DFT results

Within r2SCAN, Sr2HfPbO6 in Fm-3m is found to have a softest optical mode frequency at q = 0 (negative if unstable) of -185.3 cm^-1.
Within PBEsol, ZrGe in Cmcm is found to have a density of states within about 0.2 eV of the Fermi energy of 0.359 states/eV per atom.
HfSi3O8 in P3 (at 1.5 GPa) was studied in WC, where its computed minimum direct band gap equals 5.571 eV.
Hf3S4Se2 in P-3m1, #164 (P-3m1 atomic arrangement with 33% mixed pairs) was studied in PBE+D3(BJ), where its computed minimum direct band gap equals 1.326 eV.